Computed values

Crystal	Symmetry	System	Method	Remark	net spin magnetization integrated over the cell [μB]	Maximum atom-resolved spin moment [μB]
MnCdBr4	R-3m, No. 166	neutral Br vacancy (next to 3 Cd), 24-atom cell	rev-vdW-DF2	doubtful: the moment doesn't fit the electron count, so bands are partly filled on this k-mesh	20.55	4.416